First-principles data

formula & system & theory & remark & result \\
\hline
Si–O bond scission in Si(OSiH$_{3}$)$_{2}$(CH$_{3}$)–OSiH$_{3}$ (low-k SiCOH cluster model) by HF together with H$_{3}$O⁺ in water & associative reaction path, 1 M etchant as a preformed complex, 3 added explicit waters & DLPNO-CCSD(T)/CBS//B3LYP-D4 plus ωB97M-V/SMD solvation & this method missed its lab check & Gibbs free energy of the reactant complex relative to the separated reactants at 25 °C 34.7 kJ mol⁻¹; free energy of activation from the separated reactants to the first transition state at 25 °C (Si–F bond formation with 2 hydrogen transfers) 95.8 kJ mol⁻¹; free-energy difference at 25 °C (first intermediate, an adduct, minus separated reactants) 93.1 kJ mol⁻¹; ΔG of the second intermediate vs. separated reactants (adduct, 25 °C) 62.3 kJ mol⁻¹; relative Gibbs energy of the post-reaction complex (25 °C, separated reactants as zero) 21.6 kJ mol⁻¹ \\
aqueous cleavage of the Si-O bond of Si(OSiH3)2(O⁻)-OSiH3 (a cluster model of SiO2 in an alkali) by water & model with 3 extra explicit waters, reacting associatively in pure water & r²SCAN-D4/SMD//B3LYP-D4 & this method missed its lab check & Gibbs free energy of the reactant complex relative to the separated reactants at 25 °C -25.8 kJ mol⁻¹; first transition-state free energy with respect to infinitely separated reactants (silicon–oxygen bond formation and hydrogen transfer, 25 °C) 43.3 kJ mol⁻¹; Gibbs free energy change for forming the intermediate adduct from the separated reactants at 25 °C 1.9 kJ mol⁻¹; free energy of the second transition state (Si–O bond breaking) relative to the isolated reactants at 25 °C 26.5 kJ mol⁻¹; relative Gibbs energy of the post-reaction complex (25 °C, separated reactants as zero) -15.8 kJ mol⁻¹ \\
hydrolysis of Si(OH)$_{2}$F–OSi(OH)$_{3}$ (a cluster mimicking SiO$_{2}$) at the Si–O bond promoted by HF(aq) & associative pathway, 3 additional explicit waters, etchant concentration 1 mol/L & LC-ωPBE-D3(BJ)/SMD//B3LYP-D4 & this method missed its lab check & Gibbs free energy of the reactant complex relative to the separated reactants at 25 °C 14.2 kJ mol⁻¹; first transition-state free energy with respect to infinitely separated reactants (silicon–oxygen bond formation and hydrogen transfer, 25 °C) 59.1 kJ mol⁻¹; free-energy difference at 25 °C (first intermediate, an adduct, minus separated reactants) 45.3 kJ mol⁻¹; Gibbs free energy change from the isolated reactants to the second transition state (hydrogen transfer) at 25 °C 58.1 kJ mol⁻¹; ΔG of the second intermediate vs. separated reactants (adduct, 25 °C) 54.6 kJ mol⁻¹; G(TS3, Si-O breaking) − ΣG(isolated reactants) at 25 °C 62.0 kJ mol⁻¹ \\
Al–Sb bond cleavage in AlCl₂(H₂O)-SbH₂ (a cluster model of AlSb) by HF in aqueous solution & with 3 extra explicit water molecules and 1 M etchant, route where the new group first attaches to the metal & PBE0-D3(BJ)/SMD//B3LYP-D4 & this method missed its lab check; includes the metal's uptake of water; the metal may hold too few waters & Gibbs free energy of the reactant complex relative to the separated reactants at 25 °C -4.9 kJ mol⁻¹; first transition-state free energy with respect to infinitely separated reactants (aluminum–fluorine bond formation and hydrogen transfer, 25 °C) 22.3 kJ mol⁻¹; ΔG(separated reactants → intermediate) at 25 °C, with the bond still intact and a new ligand other than water on the metal -33.1 kJ mol⁻¹; Gibbs free energy of TS2 (Al–Sb bond cleavage with 2 H transfers) relative to the separated reactants at 25 °C 20.6 kJ mol⁻¹; relative Gibbs energy of the post-reaction complex (25 °C, separated reactants as zero) -87.9 kJ mol⁻¹ \\
attack of aqueous OH⁻ on the SiGe cluster model Si(OH)$_{3}$-Si(GeH$_{3}$)$_{3}$ with cleavage of the Si–Si bond & associative pathway, 3 additional explicit waters, etchant concentration 1 mol/L & ωB97M-V/SMD//B3LYP-D4 & this method missed its lab check & Gibbs free energy of the reactant complex relative to the separated reactants at 25 °C -18.6 kJ mol⁻¹; first transition-state free energy with respect to infinitely separated reactants (silicon–oxygen bond formation and hydrogen transfer, 25 °C) 35.8 kJ mol⁻¹; free-energy difference at 25 °C (first intermediate, an adduct, minus separated reactants) 4.9 kJ mol⁻¹; G(INT2) − G(separated reactants) at 25 °C (bond broken, new group on the center) -52.2 kJ mol⁻¹; Gibbs free energy of TS3 (H transfer) relative to the separated reactants at 25 °C -27.3 kJ mol⁻¹; relative Gibbs energy of the post-reaction complex (25 °C, separated reactants as zero) -106.6 kJ mol⁻¹ \\
the aqueous oxidation of the Si-Si bond of SiH3-SiH3 (a cluster model of silicon) by HO2⁻ & 1 further explicit water, etchant at 1 mol/L, multistep oxidation & ωB97M-V/C-PCM//B3LYP-D4 & this method missed its lab check; with so few waters the separated reactants lie too high, so the etchant seems too reactive & Gibbs free energy of the reactant complex relative to the separated reactants at 25 °C 18.3 kJ mol⁻¹; free energy of the intermediate before bond cleavage with respect to the isolated reactants at 25 °C -5.9 kJ mol⁻¹; Gibbs free energy of TS2 (Si–O bond formation, Si–Si and O–O bond cleavage) relative to the separated reactants at 25 °C 20.6 kJ mol⁻¹; relative Gibbs energy of the post-reaction complex (25 °C, separated reactants as zero) -522.4 kJ mol⁻¹ \\
H$_{3}$O⁺-mediated Si–Ge bond hydrolysis in SiH(GeH$_{3}$)(OH)–GeH$_{3}$ (SiGe cluster model) in aqueous solution & explicit solvation by 3 extra waters, 1 molar etchant, direct channel, not via an adduct & LC-ωPBE-D3(BJ)/SMD//B3LYP-D4 & this method missed its lab check; probably too high, as the hydronium must stay beside the bond & Gibbs free energy of the reactant complex relative to the separated reactants at 25 °C 28.6 kJ mol⁻¹; ΔG$_{TS1}$ vs. isolated reactants (Si-O forms, Si-Ge breaks, H transfer, 25 °C) 151.7 kJ mol⁻¹; ΔG(separated reactants → intermediate) at 25 °C, with the bond cleaved and a new substituent on the central atom 137.6 kJ mol⁻¹; relative Gibbs energy of the post-reaction complex (25 °C, separated reactants as zero) -32.6 kJ mol⁻¹ \\
Ge-Si bond oxidation by H$_{2}$O$_{2}$ + F⁻ (aqueous, SiGe cluster model GeH(SiH$_{3}$)$_{2}$-SiH$_{3}$) & stepwise oxidation mechanism, with 3 additional explicit waters, etchant as a preformed complex at 1 M & r²SCAN-D4/SMD//B3LYP-D4 & this method missed its lab check & Gibbs free energy of the reactant complex relative to the separated reactants at 25 °C 27.3 kJ mol⁻¹; activation free energy from the separated reactants to the first transition state (Si–F bond formation) at 25 °C 47.8 kJ mol⁻¹; free energy of the intermediate before bond cleavage with respect to the isolated reactants at 25 °C 39.0 kJ mol⁻¹; Gibbs energy of the second transition state relative to the separated reactants (Ge-O forms, Si-O forms, Ge-Si breaks, O-O breaks and H transfer, 25 °C) 61.6 kJ/mol; relative Gibbs energy of the post-reaction complex (25 °C, separated reactants as zero) -382.4 kJ mol⁻¹ \\
F⁻-induced Si–Ge bond scission in the SiGe model cluster Si(OH)F$_{2}$-GeH$_{3}$ in water & associative pathway, 3 additional explicit waters, etchant concentration 1 mol/L & ωB97M-V/SMD//B3LYP-D4 & this method missed its lab check & Gibbs free energy of the reactant complex relative to the separated reactants at 25 °C 16.7 kJ mol⁻¹; free-energy difference at 25 °C (first intermediate, an adduct, minus separated reactants) -11.4 kJ mol⁻¹; free energy of the second transition state (Si–Ge bond breaking) relative to the isolated reactants at 25 °C 39.1 kJ mol⁻¹; G(INT2) − G(separated reactants) at 25 °C (bond broken, new group on the center) 22.7 kJ mol⁻¹; relative free energy ΔG of the bond-cleaved intermediate Int3 bearing a new group on the centre at 25 °C (separated reactants taken as zero) 36.9 kJ mol⁻¹; relative Gibbs energy of the post-reaction complex (25 °C, separated reactants as zero) -108.5 kJ mol⁻¹ \\
hydrolysis of SiF$_{3}$–OSiF$_{3}$ (a cluster mimicking SiO$_{2}$) at the Si–O bond promoted by H$_{3}$PO$_{4}$(aq) & associative pathway, 3 additional explicit waters, etchant concentration 1 mol/L & LC-ωPBE-D3(BJ)/SMD//B3LYP-D4 & this method missed its lab check & Gibbs free energy of the reactant complex relative to the separated reactants at 25 °C 27.4 kJ mol⁻¹; activation free energy from the separated reactants to the first transition state (Si–O bond formation) at 25 °C 34.7 kJ mol⁻¹; free-energy difference at 25 °C (first intermediate, an adduct, minus separated reactants) -0.9 kJ mol⁻¹; ΔG of the second intermediate vs. separated reactants (adduct, 25 °C) -1.2 kJ mol⁻¹; G(TS3, Si-O breaking + H transfer) − G(separated reactants) at 25 °C 15.9 kJ mol⁻¹; relative Gibbs energy of the post-reaction complex (25 °C, separated reactants as zero) 10.8 kJ mol⁻¹ \\
wet chemical oxidation of the Si-Si bond in silicon (cluster model SiH(SiH$_{3}$)$_{2}$-SiH$_{3}$) by aqueous HO$_{2}$⁻ & 6 additional explicit water molecules, 1 M etchant, stepwise oxidation & PBE0-D3(BJ)/SMD//B3LYP-D4 & this method missed its lab check & Gibbs free energy of the reactant complex relative to the separated reactants at 25 °C 39.4 kJ mol⁻¹; activation free energy from the separated reactants to the first transition state (Si–O bond formation) at 25 °C 43.6 kJ mol⁻¹; free energy of the intermediate before bond cleavage with respect to the isolated reactants at 25 °C 31.2 kJ mol⁻¹; Gibbs free energy of TS2 relative to the free reactants at 25 °C (2 Si–O bonds form, Si–Si breaks and O–O breaks) 56.7 kJ mol⁻¹; relative Gibbs energy of the post-reaction complex (25 °C, separated reactants as zero) -456.6 kJ mol⁻¹ \\
Ge–Ge bond-breaking reaction between water and GeH$_{2}$(OH)-GeH$_{3}$ (a cluster representing germanium) under aqueous conditions with H$_{3}$PO$_{4}$ as the assisting species & explicit solvation by 3 extra waters, 1 molar etchant, direct channel, not via an adduct & ωB97M-V/C-PCM//B3LYP-D4 & this method missed its lab check & Gibbs free energy of the reactant complex relative to the separated reactants at 25 °C 19.8 kJ mol⁻¹; G(TS1) − G(separated reactants) for Ge–O formation, Ge–Ge cleavage and H transfer at 25 °C 164.5 kJ mol⁻¹; ΔG(separated reactants → intermediate) at 25 °C, with the bond cleaved and a new substituent on the central atom 150.2 kJ mol⁻¹; Gibbs free energy change from the isolated reactants to the second transition state (hydrogen transfer) at 25 °C 152.0 kJ mol⁻¹; relative Gibbs energy of the post-reaction complex (25 °C, separated reactants as zero) 17.4 kJ mol⁻¹ \\